H-covered Ge(001)-2×1, reaction C (second layer) + Ge (top layer) → C (top layer) + Ge (second layer) (direct exchange between the top two layers; the two bonded atoms swap places directly, with no adatom or vacancy to help), in-plane supercell area 2.56 nm² by transition-state theory on rev-vdW-DF2//r2SCAN+rVV10 (remark: not checked against measurements; a structure isn't fully relaxed; the path was followed in a higher electronic state) → log10 of the rate constant of crossing the barrier in s⁻¹ (300 °C) -7.6, log10 of the rate constant of crossing the barrier in s⁻¹ (400 °C) -4.5, log10 of the rate constant of crossing the barrier in s⁻¹ (500 °C) -2.1
amorphous ternary oxide containing indium and gallium in a mole ratio of 1 to 1, In atom (bonded to 6 O; 2.70 Å from the defect) at interstitial H (charge +1; as a hydroxyl; nearest metals In at 2.7 Å, In at 2.7 Å, In at 2.9 Å, Ga at 2.9 Å and In at 3.0 Å) by r2SCAN (remark: not checked against measurements; a learned potential made the glass; without the cell's charged background, about 0.2 eV higher per unit of positive charge; with the core hole its sign may differ) → initial-state In 1s binding-energy shift (relative to its element's mean in the defect-free film) -0.25 eV, initial-state In 1s binding-energy shift (relative to the same atom without the defect) -0.02 eV
amorphous ternary oxide containing indium and zinc in a mole ratio of 1 to 5, O vacancy (charge +1; the missing O was bonded to 3 In; nearest metals In at 2.0 Å, In at 2.0 Å, In at 2.2 Å, Zn at 3.2 Å and Zn at 3.2 Å) by r2SCAN (remark: not checked against measurements; a learned potential made the glass; it may ionize in a larger cell; this form is never the stable one in HSE06) → standard deviation of the whole ESR pattern from In, Ga and H hyperfine splittings 237.4 mT, standard deviation of the whole ESR pattern from In, Ga and H hyperfine splittings (without the nucleus that adds most) 47.9 mT, participation ratio of the spin (as a share of a cell of about 150 atoms) 0.087
amorphous InGaZnO4 with 6.9 OH per nm², C atom (bonded to 2 H, C and In; one of 3 alike) of intact adsorbed InEt3, coverage 0.86 per nm² by HSE06 ΔSCF on r2SCAN+rVV10 geometries (remark: not checked against measurements; one small patch, and a learned potential made the glass; the surface is metastable, as it has a lower form) → core-level C 1s binding-energy shift (relative to C bonded to 2 H, C and In in gaseous InEt3) -1.12 eV
β-molybdenum disilicide (P6222, No. 180), N_Si center by r2SCAN with HSE06 band edges (remark: an unsure finite-size correction; a charge may not be stable; a less sure level; this method missed its lab check) → transition level above valence band (-1/-5) 0.25 eV, transition level below conduction band (-1/-5) 0.29 eV
fourth transition state in the aqueous cleavage of the Ge-Sn bond of GeF3-SnH3 (a cluster model of GeSn) by HF2⁻, 3 further explicit waters, etchant at 1 mol/L, associative path; at this point: H transfer by ωB97M-V/SMD//B3LYP-D4 → intrinsic atomic orbital charge on the central Ge 1.98 e, intrinsic atomic orbital charge on the leaving Sn 0.11 e
one layer of pseudomorphic Cu on W(110) by r2SCAN+rVV10 (remark: the added element's arrangement is assumed) → work function 4.49 eV
intermediate of the gas-phase oxidative addition Ru(dmbd)(CO)2 + CH4 → RuH(dmbd)(CH3)(CO)2, singlet, with both the old and the new bonds; dmbd: 2,3-dimethylbutadiene by ωB97X-D3(BJ) → entropy at 298 K and 1 bar relative to the separated reactants -129.2 J/(mol K), total Hirshfeld charge on the first reactant's atoms -0.05 e
diamond cubic silicon, Ti_i center, charge +1, spin 3/2, about Td symmetry, nucleus: Si with 4 Si at 2.33 to 2.36 Å, 4.8 Å from the atom with the most spin, mean of 4 alike by HSE06 → net spin on the atom (in its Voronoi cell) 0.010 electrons, net s spin on the atom (in its PAW sphere) 0.003 electrons, net d spin on the atom (in its PAW sphere) 0.002 electrons
gas-phase dissociation GeMe(NH2)⁺ → GeMe⁺ + NH2 by ωB97M-V//ωB97X-D3(BJ) (remark: not checked against measurements) → dissociation energy at 0 K 2.50 eV
amorphous In-Ga-Zn oxide (In:Ga:Zn = 4:1:1), In atom (bonded to 5 O; 3.26 Å from the defect) at interstitial H (charge -1; as a hydroxyl; nearest metals In at 2.4 Å, In at 2.4 Å, In at 2.5 Å, In at 2.9 Å and Ga at 3.0 Å) by LAK on r2SCAN geometries (remark: such values missed their lab check, which had only other elements; a learned potential made the glass; metals trap two of the electrons, and in HSE06 such forms are almost never as stable as charge +1; includes a lasting rearrangement of the glass; the sign means little, as η is near 1) → quadrupole coupling C_Q of ¹¹⁵In -224 MHz
reaction Mo(N(CH3)2)3N* + H* → Mo(N(CH3)2)2N* + HN(CH3)2* on Mo/N-terminated β-Mo2N(001) by harmonic transition-state theory on optB88-vdW//rev-vdW-DF2 (remark: the same calculation in rev-vdW-DF2 missed its lab check on barriers) → log10 of the forward rate constant in s⁻¹ (200 °C, per site at unit coverages) -3.4, log10 of the forward rate constant in s⁻¹ (300 °C, per site at unit coverages) -0.5, log10 of the forward rate constant in s⁻¹ (400 °C, per site at unit coverages) 1.5, log10 of the backward rate constant in s⁻¹ (300 °C, per site at unit coverages) 0.1
a-InGaZnO (In:Ga:Zn = 1:3:6), O atom (bonded to 1 Ga and 3 Zn at 1.89 to 2.05 Å), melt-quench model no. 2, without defects by r2SCAN (remark: such values missed their lab check; a learned potential made the glass) → quadrupole coupling C_Q of ¹⁷O -1.86 MHz, field-gradient asymmetry η 0.57
perovskite (BaTiO3)_8 cell with 1 O missing and Ba occupying 1 of the Ti positions, clamped single-domain crystal at 0 K, lowest-energy atomic arrangement found, optimized at zero stress, space group Cm, referred to pseudocubic axes a ≤ b ≤ c by r2SCAN+rVV10 with PBEsol's Born charges and ε∞ (remark: this method missed its lab check; seems to include a switch that may be irreversible; the cell is polar, so this may be a frozen ferroelectric's response) → permittivity between fields of ±1 MV/cm (along b) 71.3, polarization induced by 1 MV/cm (along b, in the stiffer sense) 4.55 μC/cm², energy density stored at 1 MV/cm (along b, in the stiffer sense) 2.19 J/cm³, polarization induced by 1 MV/cm (along b, in the softer sense) 7.90 μC/cm², energy density stored at 1 MV/cm (along b, in the softer sense) 2.76 J/cm³
gas-phase negative ion formation via e⁻ + PtH2 → PtH + H⁻ by PBE0-D3(BJ)//ωB97X-D3(BJ) (remark: not checked against measurements; includes a large, rough spin-orbit shift) → thermochemical threshold energy at 0 K 2.34 eV
baddeleyite (zirconium dioxide), Pd_Zr center, charge 0, atom: O with 3 Zr at 2.07 to 2.13 Å, 2.9 Å from the defect by HSE06 ΔSCF on r2SCAN geometries (remark: such values missed their lab check) → core-level O 1s binding-energy shift (relative to the same site in the perfect crystal) -0.69 eV, core-level O 1s binding-energy shift (relative to the mean over O's sites in the perfect crystal) -0.45 eV